Computed values

Ga8P3As3Sb2 (Amm2), erbium substitutional on gallium (Er_Ga) (next to 4 P), 1 in 16
functional: PBEsol
lattice parameter along the a axis: 4.041 Å
lattice constant b: 8.124 Å
c: 23.04 Å
average nearest-neighbor distance at the 4-coordinate dopant site: 2.674 Å
volume change per atom: 2.831 %

Cu2Ta (P6/mmm), niobium substitutional on tantalum (Nb_Ta), 1 in 12
functional: r2SCAN
lattice parameter along the a axis: 4.240 Å
c: 2.595 Å
average nearest-neighbor distance at the 14-coordinate dopant site: 2.748 Å
volume change per atom: 0.018 %

V2Mo2S3Te5 (P3m1), indium substitutional on molybdenum (In_Mo) (site 1 of 2), 1 in 6
functional: rVV10
lattice parameter along the a axis: 3.505 Å
c: 26.74 Å
average nearest-neighbor distance at the 6-coordinate dopant site: 2.881 Å
volume change per atom: 2.671 %

Ga4In4SSe7 (P1)
functional: r²SCAN+D3(BJ)
lattice parameter along the a axis: 3.866 Å
lattice constant b: 6.713 Å
c: 16.87 Å

SrMgH4 (Cmc21), Ba substituting for Sr, 1 in 8
functional: PBEsol
lattice parameter along the a axis: 3.971 Å
lattice constant b: 13.33 Å
c: 5.522 Å
average nearest-neighbor distance at the 10-coordinate dopant site: 2.663 Å
volume change per atom: 1.157 %

CaSr4B3N6 (Im-3m), oxygen substitutional on nitrogen (O_N), 1 in 12
functional: r2SCAN
lattice parameter along the a axis: 7.572 Å
mean nearest-neighbor distance d_NN of the dopant site: 1.502 Å
volume change per atom: -1.671 %

In2Ga2PAs3 (Pm), Se substituting for P, 1 in 4
functional: r2SCAN
lattice parameter along the a axis: 5.820 Å
lattice constant b: 4.171 Å
c: 8.311 Å
average nearest-neighbor distance at the 4-coordinate dopant site: 2.635 Å
volume change per atom: 1.836 %

rutile-type RuO2
functional: r2SCAN
lattice parameter along the a axis: 4.480 Å
c: 3.107 Å
mass density: 7.088 g/cm3
mean NN distance: 1.935 Å
avg. distance from Ru to its 6 NNs: 1.967 Å
lab value: a = 4.491, c = 3.106 Å (tetragonal), density 6970 kg/m³ (tetragonal, 298 K)

CuCaO2 (Cmcm), phosphorus substitutional on oxygen (P_O) (3-fold site), 1 in 16
functional: r2SCAN
lattice parameter along the a axis: 3.376 Å
lattice constant b: 15.86 Å
c: 3.846 Å
average nearest-neighbor distance at the 3-coordinate dopant site: 2.153 Å
volume change per atom: 2.927 %

YCaTeSe (R3m)
functional: r2SCAN
lattice parameter along the a axis: 4.238 Å
c: 21.29 Å

BiAu3Ca2 (P6/mmm), magnesium substitutional on calcium (Mg_Ca) (next to 12 Au and 2 Ca), 1 in 12
functional: r2SCAN
lattice parameter along the a axis: 9.645 Å
c: 3.557 Å
average nearest-neighbor distance at the 14-coordinate dopant site: 3.216 Å
volume change per atom: -1.069 %

CuAg2FrSe2 (C2/m), lead substitutional on silver (Pb_Ag), 1 in 8
functional: r2SCAN
lattice parameter along the a axis: 9.387 Å
lattice constant b: 6.092 Å
c: 7.232 Å
average nearest-neighbor distance at the 6-coordinate dopant site: 3.055 Å
volume change per atom: 2.195 %

orthorhombic Cu2GeSe3, chlorine substitutional on selenium (Cl_Se) (next to 3 Cu and 1 Ge), 1 in 15
functional: r2SCAN
lattice parameter along the a axis: 3.918 Å
lattice constant b: 11.86 Å
c: 5.606 Å
average nearest-neighbor distance at the 4-coordinate dopant site: 2.505 Å
volume change per atom: 0.564 %

SnPtSe, (100) film, about 9 Å thick
functional: PBEsol
lattice parameter along the a axis: 6.252 Å
lattice constant b: 6.283 Å
mean NN distance: 2.515 Å
thickness excluding van der Waals radii: 7.815 Å

α-Ta2C (P-3m1), silicon substitutional on carbon (Si_C), 1 in 9
functional: r2SCAN
lattice parameter along the a axis: 3.148 Å
c: 4.977 Å
average nearest-neighbor distance at the 6-coordinate dopant site: 2.351 Å
volume change per atom: 3.181 %

Al2Cu3CoTi2 (Pm), indium substitutional on aluminum (In_Al) (5-fold site), 25% In
functional: r2SCAN
lattice parameter along the a axis: 5.726 Å
lattice constant b: 3.283 Å
c: 5.882 Å
average nearest-neighbor distance at the 5-coordinate dopant site: 2.657 Å
volume change per atom: 3.319 %